According to HSE06, monoclinic HgMgSe$_{2}$ (Cm) (under 4 GPa pressure) has a calculated band gap of 1.7 eV. At the MACE-MPA-0 (machine-learned potential) level, trigonal KLiCdO$_{2}$ (P3m1) shows a formation energy of -1.4 eV/atom. According to r²SCAN, Pb4MgS4Se (R-3m) has a lowest optical phonon at the zone centre (negative if imaginary) of 31.87 cm⁻¹. At the MACE-MPA-0 (machine-learned potential) level, cubic VRuRhZn (F$\bar{4}$3m) shows a formation energy of -0.3 eV/atom. According to r²SCAN, orthorhombic Mg$_{3}$La$_{3}$Sc$_{3}$Cd$_{2}$In (Imm2) has a density of 4.993 g/cm³, a mean distance to the nearest neighbour of 3.252 Å, a lattice constant a of 5.326 Å, a lattice constant b of 15.98 Å, a lattice constant c of 7.534 Å and a mean distance from In to its 8 nearest neighbours of 3.270 Å. According to r²SCAN+SOC, tetragonal Mg$_{3}$Hf$_{2}$Ru (P4/mmm) has a formation energy of -0.2 eV/atom. At the HSE06 level, orthorhombic Hf$_{2}$PdSi$_{2}$ (Immm) (under 4.5 GPa pressure) shows a volume of 16 Å³/atom. According to LDA, tetragonal Mg$_{2}$PtAg (P4/mmm) has a density of states within about 0.2 eV of the Fermi level of 0.317 states/eV per atom and a mean Fermi velocity of 8.321 10⁵ m/s. According to HSE06, PtAg3 (Pm-3m) (+3% uniaxial strain along [111]) has a volume of 17 Å³/atom. At the r²SCAN+D3(BJ) level, AsS2 (C2) shows a lowest optical phonon at the zone centre (negative if imaginary) of 34.54 cm⁻¹. According to CAM-B3LYP, orthorhombic PbLaAgSeTe$_{2}$ (Cmcm) has a calculated smallest direct gap of 4.421 eV. At the r²SCAN level, RaGa2H6 (R3m) shows a density of 3.873 g/cm³, a mean distance to the nearest neighbour of 1.767 Å, a lattice constant a of 5.426 Å, a lattice constant c of 18.74 Å and a mean distance from the Ga site to its 3 nearest neighbours of 1.584 Å. According to r²SCAN, monoclinic Cs$_{3}$K$_{3}$BrCl$_{2}$I$_{3}$ (Cm) has a mean electron effective mass of 0.39 m_e. According to HSE06, trigonal La$_{3}$In$_{2}$Al (P$\bar{3}$m1) (remark: without LO-TO splitting) has a highest zone-center phonon frequency of 207 cm-1. At the PET-OMAD-S (machine-learned potential) level, tetragonal Lu$_{10}$CuAu (I4/mmm) shows a lowest optical phonon at the zone centre (negative if imaginary) of 44.18 cm⁻¹. At the PBEsol level, orthorhombic Ba$_{2}$SnOS$_{3}$ (Immm) (remark: doubtful) shows a hole mass (harmonic mean over directions) of 0.680 m_e.